With DD-r2SCAN, we obtain for sulfur at the silicon position in zincblende GeSi (an ordered alloy, in its lowest form at each charge) (remark: not checked against measurements) a triply degenerate eigenvalue of the elastic dipole tensor (q = 0, > 0 for dilatation of the crystal) of 2.4 eV.
With RPBE, we obtain for scandium at the aluminum position in B2 AlNi (remark: not checked against measurements) a triply degenerate eigenvalue of the elastic dipole tensor (> 0 for dilatation of the crystal) of 7.4 eV.
With RPBE, we obtain for interstitial H in fcc Ir (Fm-3m) (in the lowest form on its migration path) (remark: the same calculation in PBEsol missed its lab check) a triply degenerate eigenvalue of the elastic dipole tensor (> 0 for dilatation of the crystal) of 5.6 eV.
Calculations on lithium in an interstitial position in AsGa (in the lowest form on its migration path) with r²SCAN (remark: a rival form or path lies close; this method missed its lab check) yield an isotropic elastic dipole in charge state +1 with the Fermi level at the VBM (positive for lattice expansion) of 4.3 eV.
With GGA-PBEsol, we obtain for a monovacancy in W (remark: this method missed its lab check) a triply degenerate eigenvalue of the elastic dipole tensor (> 0 for dilatation of the crystal) of -11.5 eV.
Calculations on Sc on Si's site in diamond cubic Si (Fd-3m) (in its lowest form at each charge) with HSE yield an isotropic elastic dipole in charge state -1 with the Fermi level at the VBM (positive for lattice expansion) of 9.4 eV.
Calculations on Au on Mg's site in MgO (Fm-3m) (in its lowest form at each charge) with HSE (remark: the spin is unsure; the supercell may bias an open shell's anisotropy; not checked against measurements) yield an isotropic elastic dipole in charge state +1 with the Fermi level at the VBM (positive for lattice expansion) of 7.7 eV.
With r²SCAN, we obtain for magnesium at the aluminum position in B2 AlRu (remark: not checked against measurements) a triply degenerate eigenvalue of the elastic dipole tensor (> 0 for dilatation of the crystal) of 4.0 eV.